Crystal  Case  Method  a-axis lattice constant [Å]  z_max − z_min of the atomic positions [Å]  Average distance from the dopant site to its 3 nearest neighbors [Å]  per-atom area change ΔA/A0 [%]
BN (boron nitride)  Al_B in a sheet, substitution level 1/16  DFT-LDA  2.507  1.036  1.720  1.632